{"compound": "CuAu-ordered GaAlAs2", "space_group": "P-4m2", "method": "GFN1-xTB (tight binding)", "cell volume per atom [Å³ per atom]": 23}
{"compound": "N2 Nb1 Zr1", "space_group": "P4/mmm", "system": "+0.75% uniaxial deformation along [100]", "method": "PET-MAD-S 1.6 (machine-learned potential)", "cell volume per atom [Å³ per atom]": 12}
{"compound": "Mg7 V1", "space_group": "Fm3̄m", "method": "DFT (PBE)", "remark": "not the ground state", "bulk modulus B [GPa]": 40}
{"compound": "As1 Bi1 Ga2", "space_group": "P4̄m2", "system": "pressure: 0.5 GPa", "method": "DFT-LDA", "cell volume per atom [Å³ per atom]": 22}
{"compound": "Fe1 Mn1 Ni6", "space_group": "P4/mmm", "system": "+1.5% (100) biaxial strain", "method": "DFT (PBEsol)", "density of states N(E) averaged over approximately EF ± 0.2 eV [states/eV per atom]": 0.760, "spin polarization ratio near the Fermi energy [%]": -36.05, "maximum local spin moment [Bohr magnetons]": 3.234, "strain energy Es [meV atom⁻¹]": 3.968, "average in-plane normal stress (+ tensile, − compressive) [GPa]": 3.776}
{"compound": "Mo1 Nb1", "space_group": "Pm3̄m", "method": "DFT (PBEsol)", "bulk modulus B [GPa]": 234}
{"compound": "Au1 Li2 Sn1", "space_group": "F4̄3m", "system": "-2.4% (111) biaxial strain", "method": "SevenNet-l3i5 (machine-learned potential)", "strain energy Es [meV atom⁻¹]": 5.891, "average in-plane normal stress (+ tensile, − compressive) [GPa]": -2.286}
{"compound": "palladinite (PdO)", "method": "r2SCAN meta-GGA", "polycrystalline shear modulus in the Voigt-Reuss-Hill approximation [GPa]": 36.63, "Young's modulus (Voigt–Reuss–Hill average) [GPa]": 103.0, "elastic stiffness coefficient c11 [GPa]": 248.4, "elastic stiffness coefficient c12 [GPa]": 99.09, "elastic stiffness coefficient c13 [GPa]": 163.3, "elastic stiffness coefficient c33 [GPa]": 353.9}
{"compound": "Al1 Fe1 Ni1 Rh1", "space_group": "Pmmm", "method": "r2SCAN meta-GGA", "magnetic moment per atom [Bohr magnetons per atom]": 1.0}
{"compound": "Al1 As3 Ga2", "space_group": "P3m1", "method": "GLLB-SC", "electron effective mass [mₑ]": 0.07}
{"compound": "C4 Mo3 Ti1", "space_group": "P3m1", "method": "rSCAN", "remark": "doubtful: it includes the strain energy of another functional's geometry", "ΔEf [eV/atom]": 0.0}
{"compound": "rutile GeO2", "space_group": "P42/mnm", "system": "-3.6% uniaxial strain along [001]", "method": "PBE0@PBE", "calculated minimum vertical band gap [eV]": 4.606, "experiment": "unstrained GeO2 (rutile, P42/mnm): band gap = 4.68 eV"}